Computed values

sphalerite zinc(II) selenide (-2.4% axial strain along [001] at fixed cross-section) was studied in r²SCAN, where its energy relative to the unstrained cell equals 3.631 meV/atom and its uniaxial stress, positive in tension equals -2.224 GPa. Within PET-OMat-S (machine-learned potential), tetragonal ordered In0.5Al0.5P in No. 115 (-1.6% uniaxial deformation along [110]) is found to have an energy relative to the unstrained cell of 1.197 meV/atom and a uniaxial stress, positive in tension of -1.032 GPa.